hexagonal GaN, N–Al complex (N_{i}–Al_{Ga}), charge +1, spin 1, about Cs symmetry, nucleus: Ga with 4 N at 1.92 to 1.95 Å, 4.56 Å from the atom with the most spin, mean of 2 alike by HSE06 (remark: the isotropic part lacks core polarization) -> gallium-69 hyperfine parameter along the principal axis of weakest coupling 4.64 MHz, middle principal value of A(⁶⁹Ga) by magnitude 4.82 MHz, gallium-69 hyperfine parameter along the principal axis of strongest coupling 7.43 MHz